Simulation summary

DFT (r2SCAN) predicts that Ba on Y's site in YAG (Y3Al5O12) (Ia-3d) has a Bader charge of the Ba atom (defect charge -1) of 1.51 e.

DFT (r2SCAN) gives zinc-site barium in dizinc stannate (P4_122) (Wyckoff position 4c, coordinated by 4 O at an average distance of 1.99 Å) a Bader charge of the Ba atom (defect charge 0) of 1.56 e.

r2SCAN+rVV10 predicts that aluminum-site barium in aluminium antimonide has a Bader charge of the Ba atom (defect charge +1) of 1.24 e, a Bader charge of the Ba atom (defect charge 0) of 1.23 e and a Bader charge of the Ba atom (defect charge -1) of 1.22 e.